Crystal & Case & Method & Average Bader charge of Gd [e] & Average Bader charge of Hf [e] & Average Bader charge of Zr [e] & Average Bader charge of O [e] \\
\hline
polar o-Hf0.5Zr0.5O2 with 6.25% of the cations replaced by Gd and 1.56% of the O sites left vacant as compensation & polar-phase (111) in-plane lattice, ε∥ = -2%, this phase in its lowest-energy epitaxial orientation, single quasirandom Hf15Zr15Gd2O63 supercell & r²SCAN+rVV10 & 2.19 & 2.72 & 2.68 & -1.36 \\